When Y on Hf's site in monoclinic HfO2 (space group P21/c) (charge +1, spin 1, about C1 symmetry, nucleus: Hf with 7 O at 2.04 to 2.18 Å, 3.82 Å from the atom with the most spin) is calculated with PBEsol on HSE06 geometries (remark: a lower, rearranged state exists; the isotropic part lacks core polarization), the isotropic component of the ¹⁷⁷Hf hyperfine tensor is -9.51 MHz and the ¹⁷⁷Hf anisotropic hyperfine parameter b (A∥ = a + 2b) is 0.18 MHz.